β-phase Si3N4(0001) functionalized with 6.0 OH nm⁻² and 6.0 NH nm⁻², recoil ejection of Si(OH) from the surface, Si(OH) recoiling as a unit along the outward normal, bound to the surface by 3 Si–N bonds, its Si initially 1.31 Å below the uppermost atom, 1.50 nm² supercell at 0 K | r²SCAN molecular dynamics (remark: not checked against measurements; the threshold for a recoil of one of its atoms alone could be quite different) | threshold recoil energy 21.3 eV | recoil threshold energy normalised by the frozen-atom removal energy 1.62
clean Cu(111) + 4.6 Cl/nm², recoil ejection of CuCl from the surface, kick along the outward normal to the group CuCl as a whole with ligands that it shared with its neighbours, which has 9 Cu-Cu and 2 Cl-Cu bonds to the surface and whose Cu lies 1.82 Å below the highest atom, 0.66 nm² cell at 0 K | r²SCAN molecular dynamics (remark: this method missed its lab check on differences between elements' cohesive energies; the threshold for a recoil of one of its atoms alone could be quite different) | threshold recoil energy 4.88 eV | recoil threshold energy normalised by the frozen-atom removal energy 1.01
bare α-Al2O3(0001), recoil ejection of Al from the surface, kick 25° from the outward normal at a random open azimuth to the Al atom, which has 3 Al-O bonds to the surface and is outermost, 1.37 nm² cell at 0 K | r²SCAN molecular dynamics (remark: not checked against measurements) | threshold recoil energy 18.0 eV | recoil threshold energy normalised by the frozen-atom removal energy 1.26
H-passivated Si(100)-2×1 (one H on every dimer atom) after H-to-Cl exchange at an areal density of 0.8 nm⁻², recoil ejection of Cl from the surface, Cl knocked outward at 0° to the surface normal, no atom higher, 1 Cl-Si bond to the substrate, 1.18 nm² supercell at 0 K | r²SCAN molecular dynamics (remark: this method missed its lab check on differences between elements' cohesive energies) | threshold recoil energy 4.93 eV | recoil threshold energy normalised by the frozen-atom removal energy 1.19